Simulation summary

[WC] LiPd2Cu9 (#164): computed bandgap energy = 0.00 eV
[BEEF-vdW] PbSnSe2 (P4/mmm), -0.8% biaxial strain in the (001) plane (remark: without LO-TO splitting): maximum zone-center phonon frequency (no LO-TO splitting) = 84 cm^-1
[r2SCAN meta-GGA] Ta3W6NbNi2 (#71), on the lattice of Ta3W6NbMo2 (remark: without LO-TO splitting): maximum zone-center phonon frequency (no LO-TO splitting) = 235 cm^-1
[SevenNet-0 (machine-learned potential)] Sn2AsTe (#166): incompressibility = 39 GPa
[DFT (PBEsol)] Na4Ni3Pd3 (#8): total magnetic moment per atom = 0.16 μ_B/atom
[HSEsol] ScHfTi2P2 (#107): density of states within about 0.2 eV of the Fermi energy = 0.458 states/eV per atom
[r2SCAN meta-GGA] LuYTl2Te3S (#6): ΔH_f = -1.33 eV atom⁻¹
[DFT-LDA] Mg2NiPd (#225): density of states within about 0.2 eV of the Fermi energy = 0.505 states/eV per atom, Fermi-surface average of v_F = 5.892 10⁵ m/s
[HSE06 hybrid DFT] LaCr2Si2C (P4/mmm), +1% uniaxial strain along [001], other dimensions held (remark: without LO-TO splitting): maximum zone-center phonon frequency (no LO-TO splitting) = 501 cm^-1
[r2SCAN meta-GGA] CoPtCu (#129): density of states within about 0.2 eV of the Fermi energy = 0.568 states/eV per atom, DOS spin polarization near E_F = -45.80 %, largest atomic spin magnetic moment = 2.089 μ_B
[r²SCAN+rVV10] MgCdSi2As4 (I-4) (remark: doubtful: it includes the strain energy of another functional's geometry): ΔH_f = -0.29 eV atom⁻¹
[optB86b-vdW] Ag5Sn (#189), -2% biaxial strain in the (0001) plane: density of states within about 0.2 eV of the Fermi energy = 0.309 states/eV per atom